Calculated properties

SnGeSe3S (P1) by PBE+D3(BJ) (remark: doubtful: it includes the strain energy of another functional's geometry) → energy of mixing from SnGeS4 and SnGeSe4 in the I-4 structure 2.504 meV/atom
Zr3HfS2Se4Te2, ultrathin sheet by HSEsol → electron affinity 4.9 eV
(010) AlBNP surface (Cm, no. 8), 7.7 Å slab by PBEsol → ionization potential 4.5 eV
(11-20) Zn2SeTe surface (P3m1, no. 156), 8.3 Å slab by LDA (remark: doubtful: it includes the strain energy of another functional's geometry) → surface energy 0.4 J/m²
InY3N4 (R-3m, no. 166), zirconium on the yttrium site (ZrY) (site 1 of 2), 1 out of 12 by PBEsol → substitution energy -0.1 eV
VNb (Cmmm, no. 65) by PBE → lattice constant a 3.206 Å, lattice constant b 4.633 Å, lattice constant c 4.284 Å, density 7.507 g/cm³, mean distance to the nearest neighbour 2.676 Å, shortest distance between two atoms 2.676 Å
WGe2 (I4/mmm, no. 139) by r2SCAN → formation energy 0.1 eV per atom
FeNi (Cccm, no. 66) by RPBE → net magnetic moment 1.7 μB per atom [measured: Fe0.5Ni0.5 (alloy, Fm-3m): saturation moment per atom = 1.56 μB (single crystal, 300 K, disordered, volume magnetization)]
(11-20) RuMo surface (P-6m2, no. 187), 5.5 Å slab by PBE → surface energy 2.7 J/m²
(001) PtZrSi surface (Pnma, no. 62), 3.8 Å slab by r2SCAN → theoretical band gap 0.0 eV
φ-AgIn2 (I4/mcm), Cd substituting for In, 25% Cd by PBEsol → density of states within about 0.4 eV of the Fermi level 0.384 states/eV per atom
tetragonal SnO, ultrathin sheet, 2 ML by rev-vdW-DF2 → theoretical smallest direct gap 2.187 eV [measured: bulk SnO (P4/nmm): smallest direct gap = 2.27 eV]
BiSb3Se2Te4 (Cm, no. 8), ultrathin sheet, 2 ML by HSE06@PBE (remark: doubtful) → ionization potential 4.8 eV
ZrHf4N5 (Immm, no. 71) by PBE → density of states within about 0.4 eV of the Fermi level 0.304 states/eV per atom
AlGaPAs (R3m, no. 160), germanium on the aluminum site (GeAl), 1 out of 7 by PBEsol → theoretical widest gap near the Fermi level 1.185 eV, theoretical gap between filled and empty levels 0.000 eV
AgLaF4 (R-3m, no. 166) by HSE06@PBE → theoretical band gap 4.4 eV
Al3ScGa4O12 (P1, no. 1) by PBEsol → mean electron effective mass 0.33 electron masses
(100) GaTiSb surface (Fdd2, no. 43), 5.3 Å slab by PBEsol → surface energy 0.9 J/m²
PtSnS4 (P2/m, no. 10), ultrathin sheet, 1-layer slab by PET-MAD-S 1.6+D3(BJ) (machine-learned potential) → cleavage energy 0.4 J/m²
W2S3Se (R3m) by PBE+D3(BJ) → lattice constant a 3.188 Å, lattice constant c 36.76 Å
MgNa2S2 (P-4m2, no. 115) by PBEsol → highest zone-centre vibration of the computed cell 333.6 cm⁻¹
(0001) layered hexagonal AlN surface (P6_3/mmc, no. 194), 8.4 Å slab by PBEsol → theoretical band gap 3.4 eV [measured: bulk AlN (wurtzite, P63mc): band gap = 6.28 eV (300 K)]
In4Te5S (Cm), neutral H interstitial, 30-atom cell, from the pure elements by PBEsol (remark: doubtful) → formation energy 0.2 eV
(101) β-ZnPd surface (P4/mmm, no. 123), 8.9 Å slab by PET-MAD-S 1.6 (machine-learned potential) → surface energy 1.2 J/m²